{"compound": "Ta-substituted cubic SrTiO3 (Pm-3m) ([Ta] = 6.2×10²⁰ cm⁻³, 3.7% of Ti sites)", "system": "periodic array of neutral dopants, at the undoped r2SCAN lattice, no spin-orbit coupling", "method": "LAK on r²SCAN geometries", "remark": "not checked against measurements; forms that distort the whole host were lower", "electron Fermi energy referenced to the conduction band edge [eV]": 0.110}